A neutral gallium-on-antimony antisite defect in CuAu-I-type GaAs$_{0.5}$Sb$_{0.5}$ (32-atom supercell at +2.4% (001) epitaxial strain) was studied in r²SCAN0 (remark: doubtful), where its M$_{tot}$ per cell equals 0.247 μ_B and its largest local spin magnetic moment μ$_{spin}$ equals 0.033 μ_B.